Calculated properties

When a Si vacancy defect near the (111) Si/SiO2 interface (1.5 Å into the Si from interface 2, at a site bonded to 4 Si) is calculated with r²SCAN (remark: one site in one model; includes a wider rearrangement of the stack; the carrier is trapped on other atoms nearby; the same calculation in HSE06 missed its lab check), the transition level above valence band of Si (0/-1) is 0.76 eV.
When oxygen vacancy (V_O) in the vicinity of the HfSiO4/Si(001) interface (2.7 Å into the amorphous HfSiO4 from interface 1, the upper (001) face of Si against HfSiO4, at a site bonded to 2 Hf + 1 Si) is calculated with HSE06 (remark: one site in one model; a metastable level; includes a wider rearrangement of the stack; this method missed its lab check), the transition level above valence band of Si (+1/0) is 0.41 eV, the transition level below conduction band of Si (+1/0) is 0.72 eV, the transition level above valence band of amorphous HfSiO4 (+1/0) is 3.24 eV and the transition level below conduction band of amorphous HfSiO4 (+1/0) is 2.66 eV.
When a V_O carrying 2 extra H atoms near the Si4O5N2/Si(001) heterointerface (4.7 Å into the amorphous Si4O5N2 from interface 1) is calculated with TASK (remark: one site in one model; one charge is only metastable; the passivant doesn't stay bonded at the defect; its depth differs with its charge; the same calculation in HSE06 missed its lab check), the transition level above valence band of Si (+1/0) is -5.00 eV.
We ran r²SCAN on oxygen vacancy (V_O) in the vicinity of the Al2O3/Si(001) interface (6.7 Å into the amorphous Al2O3 from interface 2, the lower (001) face of Si against Al2O3, at a site bonded to 3 Al) (remark: one site in one model; one charge is only metastable; the same calculation in HSE06 missed its lab check) and found that its transition level above valence band of Si (+1/0) is 0.77 eV.
When near-interface H interstitial in HfO2/Si(001) (0.1 Å into the amorphous HfO2 from interface 2, the lower (001) face of Si against HfO2, bonded to 1 O at charge +1, bonded to 1 H at charge -1) is calculated with TASK (remark: one site in one model; a metastable level in HSE06; its rebonding leaves an atom further out short of a bond; its depth differs with its charge; the same calculation in HSE06 missed its lab check), the transition level above valence band of Si (+1/0) is 0.95 eV.